[r²SCAN] amorphous InGaZnO4 (cooled at 3 K/ps), O atom (neighbours Zn at 1.97 Å (which has 4 O), In at 2.17 Å (6 O), Zn at 2.22 Å (5 O), In at 2.26 Å (6 O); 2.48 Å from the defect) with the most spin in its sphere at interstitial H (charge 0; as H on metal; nearest metals Zn at 1.7 Å, Zn at 1.8 Å, Ga at 2.9 Å, Zn at 3.4 Å and Zn at 3.5 Å) (remark: a learned potential made the glass; this form is never the stable one in HSE06): net s spin on the atom (in its PAW sphere) = 0.005 electrons, net p spin on the atom (in its PAW sphere) = 0.183 electrons
[HSE06 on r2SCAN geometries] amorphous InGaO_x (In/Ga = 1/5), O atom (neighbours Ga at 1.85 Å (which has 2 O), Ga at 1.88 Å (5 O), Ga at 1.93 Å (5 O); 3.0 Å from the defect) at an O vacancy holding one H (charge 0; as H on metal; the missing O was bonded to 3 Ga; nearest metals Ga at 1.8 Å, Ga at 2.1 Å, Ga at 2.3 Å, Ga at 3.2 Å and Ga at 3.3 Å) (remark: a learned potential made the glass; it may ionize in a larger cell; this form is never the stable one in HSE06): net s spin on the atom (in its PAW sphere) = 0.008 electrons, net p spin on the atom (in its PAW sphere) = 0.048 electrons
[LAK on r2SCAN geometries] amorphous In-Ga-Zn oxide (In:Ga:Zn = 3:1:2), O atom (neighbours Zn at 2.00 Å (which has 4 O), Zn at 2.05 Å (4 O), In at 2.11 Å (5 O), In at 2.20 Å (5 O); 2.52 Å from the defect) at interstitial H (charge 0; as H on metal; nearest metals Zn at 1.9 Å, In at 2.1 Å, In at 2.4 Å, Zn at 2.8 Å and In at 3.3 Å) (remark: a learned potential made the glass; the structure isn't a minimum in HSE06; this form is never the stable one in HSE06): net s spin on the atom (in its PAW sphere) = 0.003 electrons, net p spin on the atom (in its PAW sphere) = 0.096 electrons
[LAK on r2SCAN geometries] amorphous In-Ga-Zn oxide (In:Ga:Zn = 2:3:1), In atom (neighbours O at 2.12, 2.15, 2.17, 2.21 and 2.38 Å; H at 2.08 Å; nearest metal Ga at 2.92 Å; 2.08 Å from the defect) at an O vacancy holding one H (charge 0; as H on metal; the missing O was bonded to 2 In, 1 Ga and 1 Zn; nearest metals In at 1.9 Å, In at 2.0 Å, In at 2.6 Å, In at 2.8 Å and Ga at 3.4 Å) (remark: a learned potential made the glass; this form is never the stable one in HSE06): net s spin on the atom (in its PAW sphere) = 0.001 electrons, net p spin on the atom (in its PAW sphere) = 0.000 electrons, net d spin on the atom (in its PAW sphere) = 0.000 electrons
[LAK on r2SCAN geometries] amorphous Ga2O3, Ga atom (neighbours O at 1.87, 1.89, 1.92, 1.97 and 1.99 Å; nearest metal Ga at 2.90 Å; 4.7 Å from the defect) at an O vacancy (charge +1; the missing O was bonded to 3 Ga; nearest metals Ga at 1.7 Å, Ga at 2.1 Å, Ga at 2.4 Å, Ga at 3.2 Å and Ga at 3.4 Å) (remark: a learned potential made the glass; this form is never the stable one in HSE06): net s spin on the atom (in its PAW sphere) = 0.007 electrons, net p spin on the atom (in its PAW sphere) = 0.006 electrons, net d spin on the atom (in its PAW sphere) = 0.001 electrons
[HSE06 on r2SCAN geometries] non-crystalline In–Ga–Zn oxide with [In]:[Ga]:[Zn] = 1:1:4, In atom (neighbours O at 2.11, 2.18, 2.21, 2.21, 2.22 and 2.53 Å; nearest metal Zn at 2.91 Å; 3.64 Å from the defect) at an O vacancy holding one H (charge 0; as H on metal; the missing O was bonded to 2 In and 2 Zn; nearest metals In at 1.9 Å, In at 2.2 Å, Zn at 2.3 Å, Zn at 2.5 Å and In at 3.5 Å) (remark: a learned potential made the glass; it may ionize in a larger cell; this form is never the stable one in HSE06): net s spin on the atom (in its PAW sphere) = 0.001 electrons, net p spin on the atom (in its PAW sphere) = 0.001 electrons, net d spin on the atom (in its PAW sphere) = 0.000 electrons
[LAK on r2SCAN geometries] amorphous GaZnO_x (Ga/Zn = 1/1), O atom (neighbours Ga at 1.83 Å (which has 4 O), Ga at 1.94 Å (4 O), Zn at 2.05 Å (4 O); 2.64 Å from the defect) at an O vacancy (charge +1; the missing O was bonded to 2 Ga and 1 Zn; nearest metals Ga at 1.6 Å, Ga at 1.8 Å, Zn at 2.5 Å, Ga at 3.0 Å and Zn at 3.3 Å) (remark: a learned potential made the glass; this form is never the stable one in HSE06): net s spin on the atom (in its PAW sphere) = 0.010 electrons, net p spin on the atom (in its PAW sphere) = 0.115 electrons
[HSE06 on r2SCAN geometries] non-crystalline In–Ga–Zn oxide with [In]:[Ga]:[Zn] = 1:4:1, In atom (neighbours O at 2.03, 2.05, 2.08, 2.34 and 2.42 Å; nearest metal Ga at 3.02 Å; 4.96 Å from the defect) at an O vacancy (charge +1; the missing O was bonded to 1 Ga and 2 Zn; nearest metals Ga at 1.8 Å, Zn at 2.0 Å, Zn at 2.3 Å, Ga at 3.2 Å and Ga at 3.5 Å) (remark: a learned potential made the glass; this form is never the stable one in HSE06): net s spin on the atom (in its PAW sphere) = 0.005 electrons, net p spin on the atom (in its PAW sphere) = 0.003 electrons, net d spin on the atom (in its PAW sphere) = 0.001 electrons
[r²SCAN] non-crystalline In–Ga–Zn oxide with [In]:[Ga]:[Zn] = 1:3:2, O atom (neighbours Ga at 1.84 Å (which has 3 O), Ga at 2.04 Å (4 O), Zn at 2.11 Å (5 O), In at 2.34 Å (5 O); 2.87 Å from the defect) at an O vacancy (charge +1; the missing O was bonded to 2 Ga and 1 Zn; nearest metals Ga at 1.8 Å, Ga at 1.8 Å, Zn at 2.1 Å, Ga at 2.9 Å and Zn at 3.5 Å) (remark: a learned potential made the glass; this form is never the stable one in HSE06): net s spin on the atom (in its PAW sphere) = 0.004 electrons, net p spin on the atom (in its PAW sphere) = 0.060 electrons
[HSE06 on r2SCAN geometries] non-crystalline In–Ga–Zn oxide with [In]:[Ga]:[Zn] = 1:1:2, O atom (neighbours Ga at 1.82 Å (which has 3 O), Zn at 1.87 Å (4 O), Zn at 1.95 Å (4 O); 3.23 Å from the defect) at an O vacancy holding one H (charge 0; as H on metal; the missing O was bonded to 1 Ga and 3 Zn; nearest metals Zn at 1.8 Å, Ga at 1.8 Å, Zn at 2.9 Å, Zn at 3.4 Å and Zn at 3.4 Å) (remark: a learned potential made the glass; this form is never the stable one in HSE06): net s spin on the atom (in its PAW sphere) = 0.006 electrons, net p spin on the atom (in its PAW sphere) = 0.085 electrons
[HSE06 on r2SCAN geometries] amorphous In-Ga-Zn oxide (In:Ga:Zn = 2:1:3), O atom (neighbours Zn at 1.93 Å (which has 4 O), Ga at 1.96 Å (6 O), In at 2.16 Å (4 O), Ga at 2.24 Å (5 O); 4.01 Å from the defect) at an O vacancy holding one H (charge 0; as H on metal; the missing O was bonded to 2 In, 1 Ga and 1 Zn; nearest metals Zn at 2.1 Å, In at 2.2 Å, In at 2.2 Å, Ga at 2.2 Å and Zn at 3.4 Å) (remark: a learned potential made the glass; this form is never the stable one in HSE06): net s spin on the atom (in its PAW sphere) = 0.004 electrons, net p spin on the atom (in its PAW sphere) = 0.085 electrons
[r²SCAN] amorphous GaZnO_x (Ga/Zn = 5/1), Ga atom (neighbours O at 1.82, 1.91 and 1.96 Å; nearest metal Ga at 3.10 Å; 2.02 Å from the defect) with the most spin in its sphere at an O vacancy holding one H (charge 0; as H on metal; the missing O was bonded to 3 Ga; nearest metals Ga at 1.8 Å, Ga at 2.0 Å, Ga at 2.1 Å, Ga at 3.2 Å and Ga at 3.4 Å) (remark: a learned potential made the glass; it may ionize in a larger cell; this form is never the stable one in HSE06): net s spin on the atom (in its PAW sphere) = 0.217 electrons, net p spin on the atom (in its PAW sphere) = 0.111 electrons, net d spin on the atom (in its PAW sphere) = -0.005 electrons
[HSE06 on r2SCAN geometries] amorphous GaZnO_x (Ga/Zn = 1/5), H atom (neighbours Zn at 1.59 Å (which has 3 O), Zn at 1.72 Å (3 O); nearest O at 2.45 and 2.66 Å) at interstitial H (charge 0; as H on metal; nearest metals Zn at 1.6 Å, Zn at 1.7 Å, Zn at 2.6 Å, Zn at 2.7 Å and Ga at 3.3 Å) (remark: a learned potential made the glass; the structure isn't a minimum in HSE06; this form is never the stable one in HSE06): net s spin on the atom (in its PAW sphere) = 0.132 electrons
[r²SCAN] amorphous InZnO_x (In/Zn = 1/3), O atom (neighbours Zn at 1.94 Å (which has 4 O), Zn at 1.96 Å (3 O), In at 2.20 Å (5 O), Zn at 2.21 Å (5 O); 2.81 Å from the defect) at an O vacancy (charge +1; the missing O was bonded to 1 In and 3 Zn; nearest metals Zn at 1.9 Å, Zn at 2.0 Å, Zn at 2.1 Å, In at 2.2 Å and Zn at 3.1 Å) (remark: a learned potential made the glass; it may ionize in a larger cell; this form is never the stable one in HSE06): net s spin on the atom (in its PAW sphere) = 0.005 electrons, net p spin on the atom (in its PAW sphere) = 0.053 electrons
[r²SCAN] amorphous InZnO_x (In/Zn = 1/1), O atom (neighbours Zn at 2.03 Å (which has 4 O), In at 2.09 Å (5 O), In at 2.23 Å (6 O); 2.93 Å from the defect) at an O vacancy (charge +1; the missing O was bonded to 3 In; nearest metals In at 1.9 Å, In at 2.1 Å, In at 2.7 Å, Zn at 3.0 Å and Zn at 3.3 Å) (remark: a learned potential made the glass; this form is never the stable one in HSE06): net s spin on the atom (in its PAW sphere) = 0.004 electrons, net p spin on the atom (in its PAW sphere) = 0.069 electrons
[r²SCAN] non-crystalline In–Ga–Zn oxide with [In]:[Ga]:[Zn] = 2:1:2, O atom (neighbours Ga at 1.84 Å (which has 3 O), In at 2.12 Å (4 O), In at 2.24 Å (6 O); 3.06 Å from the defect) at an O vacancy (charge +1; the missing O was bonded to 2 In, 1 Ga and 1 Zn; nearest metals Ga at 1.8 Å, Zn at 1.9 Å, In at 2.7 Å, In at 2.8 Å and Zn at 3.3 Å) (remark: a learned potential made the glass; this form is never the stable one in HSE06): net s spin on the atom (in its PAW sphere) = 0.004 electrons, net p spin on the atom (in its PAW sphere) = 0.054 electrons